Si-III, Nb_Si defect, 1-in-64 replacement
functional: HSE06
computed energy gap between occupied and unoccupied states: 0.000 eV

Al2PSb (I-42d)
functional: r²SCAN
lattice parameter a: 5.828 angstrom
lattice parameter c: 11.57 angstrom

Sc5Pd4Al (P4/mmm), (101) surface, 9.7 Å film
functional: WC
remark: doubtful: it includes the strain energy of another functional's geometry
surface energy σ: 1.84 J m⁻²

Hg7Se3Te4 (Cm), Ag substituting for Hg (site 6 of 7), 1 in 21
functional: PBEsol
substitution energy: 0.53 eV

Cd5STe4 (Cm), Tl substituting for Cd (site 1 of 5), 1 in 15
functional: HSE06+D3(BJ)
remark: doubtful: the cells may be in different spin or electronic states, so their differences needn't come from the stated change
computed maximum gap around the Fermi energy: 0.641 eV

RuCo2Ni2Al5 (Amm2)
functional: PBEsol+DMFT
largest long-lived d-shell local moment in the paramagnetic state: 0.269 μB
largest instantaneous d-electron local moment: 1.347 μB
m*/m_band: 1.363

TaNb2Mo3 (Cmmm), (010) facet, film 9.2 angstroms in thickness
functional: HISS+SOC
computed electronic band gap: 0.00 eV

Zr5AlC2 (P-6m2), Vac_Al^{×} defect, 32-atom cell, chemical potentials of the pure elements
functional: r²SCAN
formation energy E_f: 2.54 eV

SrCa2As2 (P-3m1), Lu_Ca defect, 1-in-12 replacement
functional: PET-OMat-S (machine-learned potential)
substitution energy: 0.28 eV

RbAuSeS2 (C2/c)
functional: HSE06
mean atomic volume: 31.8 Å³ per atom

Ba2BiTaO6 (R-3), Ru substituting for Ta, 1 in 4
functional: r²SCAN
lattice parameter a: 6.068 angstrom
lattice parameter c: 14.70 angstrom
average of the 6 shortest interatomic distances from the doping site: 1.973 angstrom
change in average atomic volume: -0.950 %

Nb2WMoSe8 (P3m1), Vac_Nb^{×} defect (site 2 of 2), 36-atom cell, chemical potentials of the pure elements
functional: rVV10
formation energy E_f: 4.08 eV